HfO2 (polar orthorhombic Pca2₁) doped with Y on 6.25% of the cation sublattice and charge-balanced by vacancies on 1.56% of O sites, epitaxially strained to the (001) plane of the polar phase at 0% biaxial strain, in its own lowest-energy orientation, single Hf30Y2O63 SQS by DFT-PBEsol (remark: not checked against measurements) -> calculated band gap (counting any defect levels) 3.42 eV
(11-20) 180° domain wall in R3c LiNbO3, Y domain wall, εxx = εyy = -3% with z along the polar axis by HSE06 on r²SCAN+rVV10 geometries (remark: not checked against measurements) -> calculated band gap (of a single domain, on the supercell's k-mesh) 5.01 eV, calculated band gap (with the walls, on the supercell's k-mesh) 4.54 eV, ΔEv (relative to single domain) 0.09 eV, conduction band edge relative to a single domain's -0.39 eV
wurtzite GaN co-doped with Mg (6.25% of cation sites) and Mo (2.08% of cation sites), fully relaxed Ga44Mg3MoN48 supercell, one special quasi-random structure by HSE06 on r²SCAN+rVV10 geometries (remark: this method missed its lab check) -> calculated band gap (counting any defect levels) 2.02 eV
PtS2-supported PtSSe layer (Se-Pt-S bottom to top) in AbC AbC registry, site order bottom to top, uppercase = anion, coherently strained layers by HSE06 on r²SCAN+rVV10 geometries (remark: not checked against measurements) -> calculated band gap 1.64 eV